rev-vdW-DF2 predicts that the band of the O-H stretch of OH bonded to Ga and In (one mode per cell) at the reacting site before the step O-H* + Si2Cl6 → O-Si(SiCl3)Cl2* + HCl (SiCl3 = trichlorosilyl) on a-InGaZnO4 with 6.9 surface OH sites per nm² (1.2 nm² cell) (remark: such values missed their lab check in r2SCAN+rVV10; one small patch, and a learned potential made the glass) has a harm. freq. of 3644 1/cm.

HSE06 at r2SCAN's lattice gives Ge on Zr's site next to interstitial O in monoclinic ZrO2 in P21/c (charge +2, at a 3-fold site of O, C1 symmetry, local vibrational mode: the highest of 2, mainly a stretch of O-O) (remark: its lab check passed, but had no case like this) a harm. freq. of 978 1/cm.

rev-vdW-DF2 predicts that the band of the Hf-Cl stretch of Cl bonded to Hf (one mode per cell) at the reacting site before the step O-H* + (O)2HfCl2* → (O)3HfCl* + HCl (earlier: HfCl4 binds at O-H and loses Cl as HCl, then the grafted group loses Cl as HCl to another O-H) on hydroxylated α-Al2O3(0001), with 15.3 bridging OH per nm² (1.4 nm² cell) (remark: such values missed their lab check in r2SCAN+rVV10; less sure, as it couples to atoms that were held) has a harm. freq. of 320 1/cm.

rev-vdW-DF2 gives the band of the bend of SiH bonded to two Ge and Si (the higher in wavenumber of 2 such; one mode per cell) at the reacting site after the step BH3(g) → BH2* + H* (at the two atoms of one dimer (bare Si and bare Si)) on clean Si0.25Ge0.75(001)(2×1) (2.5 nm² cell) (remark: the product may have lower forms) a harm. freq. of 583 1/cm.

DFT (PBEsol) predicts that the band of the skeletal bend at CH bonded to two C and Ru (mixed with the bend of CH bonded to two C and Ru; skeletal bend at Ru bonded to five C and N; the higher in wavenumber of 2 such; 2 modes per cell) at the reacting site after the step N-H* + RuCp2 → N-Ru(C5H5)* + CpH on β-Si3N4(0001) covered with NH2 (6.0 nm⁻²) and NH (6.0 nm⁻²) (1.5 nm² cell) (remark: such values missed their lab check in r2SCAN+rVV10; the product may have lower forms) has a harmonic vibrational frequency (intensity-weighted average) of 792 1/cm.

PBEsol at r2SCAN's lattice gives a Ge dopant on a La site adjacent to a Si dopant on a La site (Ge_La–Si_La) in hexagonal lanthanum(III) oxide in P-3m1 (charge 0, C1 but nearly Cs symmetry, local vibrational mode: the 3rd highest of 4 found about its light atoms, mainly a stretch of O-Si) (remark: its lab check passed, but had no case like this) a harm. freq. of 792 1/cm.

r2SCAN+rVV10 gives a gain peak (mostly the scissor of CH2 bonded to C and Mo) in the infrared difference spectrum (after less before, reacting groups only, field normal to the surface, 20 cm-1 line width) of the step O-MoCl4* + BEt3 → O-MoEtCl3* + BEt2Cl (earlier: MoCl5 binds at O-H and loses Cl as HCl) on α-cristobalite SiO2(101) with 4.9 single silanols per nm² (1.6 nm² cell) (remark: such values missed their lab check in r2SCAN+rVV10; the product may have lower forms) a harm. freq. of 1444 1/cm.

RPBE at r2SCAN's lattice gives N on As's site next to a vacancy of Ga in zinc-blende GaAs in F-43m (charge -3, C3v symmetry, local vibrational mode: the highest of 2, 2-fold degenerate) a vibrational wavenumber in the harmonic approximation using a cell with 64 sites and a single k point of 585 1/cm.

DFT (r2SCAN) predicts that a C dopant on an O site adjacent to a F dopant on an O site (C_O–F_O) in bixbyite indium sesquioxide in Ia-3 (charge -1, C1 symmetry, local vibrational mode: the 2nd highest of 3) (remark: its lab check passed, but had no case like this; may lie within the host's longitudinal optical band) has a harm. freq. of 663 1/cm, a vibrational frequency in the harmonic approximation with the defect's C labelled as ¹³C rather than ¹²C of 651 1/cm and a harmonic LVM frequency (one oxygen close to the defect as ¹⁸O instead of ¹⁶O) of 657 1/cm.

DFT (PBEsol) gives the band of the scissor of NH2 bonded to Hf (2 modes per cell) at the reacting site after the step N-H* + N-Hf(NH2)3* → (N)2Hf(NH2)2* + NH3 (earlier: HfCl4 binds at N-H and loses Cl as HCl, then NH3 replaces the grafted group's Cl with NH2, releasing HCl (three times)) on AlN(10-10) with NH2 and H coadsorbed one per site on all first-layer Al and N atoms respectively (0.9 nm² cell) (remark: the product may have lower forms) a harmonic vibrational frequency (intensity-weighted average) of 1459 1/cm.

r2SCAN+rVV10 predicts that a gain peak (mostly the symmetric C-H stretch of CH3 bonded to C) in the infrared difference spectrum (after less before, reacting groups only, field normal to the surface, 20 cm-1 line width) of the step Ru(dmbd)(CO)3 → Ru(dmbd)(CO)2* + CO* (dmbd = 2,3-dimethylbutadiene) on pristine Mo(110) slab (1.1 nm² cell) (remark: such values missed their lab check in r2SCAN+rVV10; the product may have lower forms) has a harm. freq. of 3015 1/cm.

DFT (PBEsol) predicts that the band of the antisymmetric Mo-Cl stretch of Cl bonded to Mo and Ru (one mode per cell) at the reacting site after the step MoCl3* → MoCl2* + Cl* (earlier: MoCl5 dissociates at its bond to Cl, then the fragment gives Cl to the face) on pristine Ru(0001) slab (1.0 nm² cell) (remark: such values missed their lab check in r2SCAN+rVV10; other bonds also changed, which the equation doesn't show; the product may have lower forms) has a harm. freq. of 353 1/cm.

DFT (PBEsol) predicts that a Re dopant on a W site adjacent to the H interstitial (Re_W–H_i) in 2H-tungsten diselenide (2H polytype, at the measured lattice, charge 0, C2v symmetry, local vibrational mode: the highest of 3, an asymmetric W-H-W stretch) has a harm. freq. of 1389 1/cm.

HSE06 at r2SCAN's lattice gives Ge on Ga's site next to interstitial N in wurtzite GaN in P63mc (charge +1, C1 but nearly Cs symmetry, local vibrational mode: the 2nd highest of 4, an asymmetric Ge-N-Ga stretch) a harm. freq. of 815 1/cm.

r2SCAN+rVV10 gives the band of the C-H stretch of CH bonded to three C (16 modes per cell) on diamond(100)-(2×1), with one H on each dimer atom (1.0 nm² cell) a harmonic vibrational frequency (intensity-weighted average) of 3021 1/cm, a band position with Morse anharmonic correction of 2887 1/cm and a harmonic frequency of the deuterated isotopologue (D replacing H) of 2225 1/cm.

r2SCAN+rVV10 predicts that the band of the bend of GeH bonded to three Si (2 modes per cell) at the reacting site after the step NH3(g) → NH2* + H* (at neighbouring atoms of two dimers in one row (bare Ge and bare Ge)) on clean Si(001)-2×1 (2.4 nm² cell) (remark: the product may have lower forms) has a harmonic vibrational frequency (intensity-weighted average) of 556 1/cm and a harmonic frequency of the deuterated isotopologue (D replacing H) of 396 1/cm.